formula, symmetry, system, functional, remark, result
zinc-blende ZnSe, -, Cl_Se-V_Zn associate, HSE06, the host may rearrange around Cl_Se–v_Zn(+1), transition level ε(-1/+1) measured from the VBM 0.35 eV; transition level ε(-1/+1) measured down from the CBM 2.07 eV
alpha-SrSiO3, C2/c, "P on Si's site, site 4e at 0 0.83 0.25, in the growth that favours it most", r2SCAN with HSE06 band edges, -, "formation energy (charge +1, Fermi level at VBM) -3.04 eV; formation energy (charge -1, Fermi level at VBM) 6.66 eV"
samarium copper sulfide (SmCuS2), P21/c, "(102) facet, Cu-terminated, with Sm beneath, from the bulk band edges", HSE06, 4f levels left out, ionization potential 5.22 eV
La3Se4, I-43d, "(211) surface, ending in Se over Se and La", r2SCAN+rVV10, -, workfunction 3.86 eV